[linear response in r2SCAN] W5Ta7 [P4/mmm, tetragonal]: λep (r2SCAN) = 0.56
[Boltzmann equation in r2SCAN] Cd2Si2AsP3 [C2]: relative coherence contribution to the lattice thermal conductivity at room temperature (BTE, r2SCAN) = 0.72 %, ratio of maximum to minimum directional lattice thermal conductivity at room temperature from the Boltzmann transport equation with the r2SCAN functional = 1.16, lowest directional κL at room temperature (r2SCAN, phonon BTE) = 9.28 W m⁻¹ K⁻¹, average phonon linewidth-to-frequency ratio at room temperature from the Boltzmann transport equation with r2SCAN = 0.93 %, Tr(κL)/3 at room temperature from DFT (r2SCAN) and the Boltzmann transport equation = 9.87 W m⁻¹ K⁻¹
[Boltzmann equation in r2SCAN] Ca4SiO6 [R-3c]: relative coherence contribution to the lattice thermal conductivity at room temperature (BTE, r2SCAN) = 11.98 %, ratio of maximum to minimum directional lattice thermal conductivity at room temperature from the Boltzmann transport equation with the r2SCAN functional = 1.36, lowest directional κL at room temperature (r2SCAN, phonon BTE) = 5.53 W m⁻¹ K⁻¹, average phonon linewidth-to-frequency ratio at room temperature from the Boltzmann transport equation with r2SCAN = 1.88 %, isotropic average of the lattice thermal conductivity at room temperature at the r2SCAN level = 6.19 W m⁻¹ K⁻¹
[r2SCAN+rVV10] RuCa2Ge2 [C2/m, monoclinic]: B0 = 68 GPa
[r²SCAN] VHfP [P-62m, hexagonal]: formation enthalpy = -1.1 eV atom⁻¹
[r²SCAN] Zr2B3 [Cmcm, orthorhombic]: transport spin polarization (negative if minority spins dominate) = 0.00 %, lowest Drude plasma frequency in any crystal direction = 3.41 eV, ħω_p (largest principal component) = 5.00 eV, product of bulk resistivity and electron mean free path = 15.2 10⁻¹⁶ Ω m², product of bulk resistivity and mean free path along the most favourable axis = 9.9 10⁻¹⁶ Ω m², ρ × λ (worst-case axis) = 23.9 10⁻¹⁶ Ω m²
[HSE] Ti2YO5 [Pmn21, orthorhombic] (remark: without scattering by spins, k-mesh untested): phonon thermal conductivity along a at room temperature from the BTE with HSE06 force constants = 6.42 W m⁻¹ K⁻¹, b-axis lattice thermal conductivity at room temperature (HSE06, phonon BTE) = 4.34 W m⁻¹ K⁻¹, κL along c at room temperature (HSE06, phonon BTE) = 3.97 W m⁻¹ K⁻¹, HSE06-BTE average κ_lat at room temperature with no isotope scattering = 4.93 W m⁻¹ K⁻¹, largest eigenvalue of the κl tensor at room temperature (HSE06 + BTE) = 6.42 W m⁻¹ K⁻¹
[HSE] Nd2C2S [C2/c] (remark: 4f levels left out): calculated band-gap energy = 0.0 eV
[HSE] GaSrAsO [P63mc, hexagonal], temperature: 300: largest eigenvalue of the κl tensor at room temperature (HSE06 + BTE) = 10.13 W m⁻¹ K⁻¹, HSE06-BTE average κ_lat at room temperature with no isotope scattering = 8.33 W m⁻¹ K⁻¹, τ_4ph⁻¹/τ_tot⁻¹ for heat-carrying phonons at room temperature (HSE06, Boltzmann equation) = 9.7 %, phonon mean free path at which the normalized cumulative κL reaches 0.5 (BTE with HSE06, T = 300 K) = 28.2 nm, phonon thermal conductivity along a at room temperature from the BTE with HSE06 force constants = 10.13 W m⁻¹ K⁻¹, b-axis lattice thermal conductivity at room temperature (HSE06, phonon BTE) = 10.13 W m⁻¹ K⁻¹
[r2SCAN's bands fitted to HSE06's (with spin-orbit coupling)] Be2ZnTe3 [Imm2, orthorhombic], temperature: 600, bands: hse06, carriers: holes, doping: 19: band gap used in the calculation (HSE06 with spin-orbit coupling) = 2.36 eV
[r²SCAN] Nb3HfC4 [R-3m, rhombohedral]: r2SCAN full-QHA average linear CTE at room temperature = 6.5 ppm/°C, r²SCAN fraction of the positive part of CTE(300 K) compensated by modes with γi < 0 = 0.00 %
[r²SCAN] Zn3Co [I4/mmm, tetragonal]: largest local moment = 1.29 Bohr magnetons, magnetisation μ0M = 0.24 T, abs((N_↑ − N_↓)/(N_↑ + N_↓)) at EF = 49 %, energy by which FM order is favored over the best competing order = 9 meV per magnetic atom
[r2SCAN+rVV10] PdGe2 [Pnnm, orthorhombic]: volumetric mass density = 8.02 g/cm^3, energy relative to competing phases = 97 meV atom⁻¹, E_coh = 4.38 eV atom⁻¹, density of states at the Fermi level = 0.34 per eV per atom
[DD-r2SCANH with spin-orbit coupling] RbCO [I4/mmm, tetragonal]: DD-r²SCANH direct–fundamental gap difference Eg,dir − Eg = 0.02 eV
[r²SCAN] orthorhombic RuSrO3(001): surface energy γ = 1.4 J m⁻²
[r2SCAN+rVV10] SnIr2Sr2 [C2/c, monoclinic]: formation enthalpy = -0.5 eV atom⁻¹